Simulation summary

With DFT-LDA, we obtain for the anatase polymorph of TiO2 with substitution of 1 Ti by Be and 2 O by F in every 8 formula units (most stable configuration found, fully relaxed cell, P1 symmetry, ideal anatase axes with a ≤ b) (remark: the same calculation in r2SCAN+rVV10 missed its lab check; the cell is polar, so this may be a frozen ferroelectric's response) a c-axis soft-mode contribution normalized to the c-axis ionic dielectric constant of 0.12.